Computed values

We ran MACE-MPA-0 (machine-learned potential) on Bi$_{3}$InS$_{2}$SeTe$_{3}$ (space group Imm2, orthorhombic) and found that its formation energy from the elements is -0.12 eV/atom.
When InAu$_{4}$Cu$_{4}$ (space group Cm, monoclinic) is calculated with PET-MAD-S 1.6 (machine-learned potential), the formation energy from the elements is -0.03 eV/atom.
We ran PBEsol on TaV2Ga (space group P4/mmm) and found that its formation energy from the elements is -0.18 eV/atom.
We ran PET-OMat-S (machine-learned potential) on Cd3Zn3S4Se2 (space group Cm) and found that its formation energy from the elements is -0.69 eV/atom.
We ran BEEF-vdW on Ta3MoRu10Co2 (space group I4/mmm) (remark: doubtful: it includes the strain energy of another functional's geometry) and found that its formation energy from the elements is -0.13 eV/atom.
When GaInSTe (space group P$\bar{3}$m1, trigonal) is calculated with LDA (remark: doubtful: it includes the strain energy of another functional's geometry), the formation energy from the elements is -0.34 eV/atom.
When PdGeS$_{2}$Te (space group C2/m, monoclinic) is calculated with rev-vdW-DF2, the formation energy from the elements is -0.32 eV/atom.
We ran SG4 on Mo$_{3}$Ta$_{3}$C$_{4}$ (space group P4mm, tetragonal) (remark: doubtful: it includes the strain energy of another functional's geometry) and found that its formation energy from the elements is -0.36 eV/atom.
We ran optB88-vdW on Al$_{8}$Mn$_{5}$ (space group R3m, rhombohedral) (remark: doubtful: it includes the strain energy of another functional's geometry) and found that its formation energy from the elements is -0.22 eV/atom. Measurements on it find a formation enthalpy of -40.8 kcal/mol (298 K).
We ran PET-OMat-S (machine-learned potential) on NiZr$_{8}$ (space group I4/mmm, tetragonal) and found that its formation energy from the elements is 0.01 eV/atom.
When WMo2Cr (space group F-43m) is calculated with r2SCAN, the formation energy from the elements is 0.12 eV/atom.
We ran r2SCAN on Ni6Co8AlRu (space group I4/mmm) (remark: doubtful) and found that its formation energy from the elements is -0.04 eV/atom.
When Ni2AuIn (space group P6mm) is calculated with r2SCAN, the formation energy from the elements is -0.01 eV/atom.
We ran r2SCAN on CrMo$_{2}$VN$_{4}$ (space group P$\bar{6}$m2, hexagonal) and found that its formation energy from the elements is -0.69 eV/atom.
When VTaGe (space group P$\bar{6}$2m, hexagonal) is calculated with PBEsol, the formation energy from the elements is -0.39 eV/atom.
When LaNi2Zn5 (space group Immm) is calculated with PET-OMat-S (machine-learned potential), the formation energy from the elements is -0.30 eV/atom.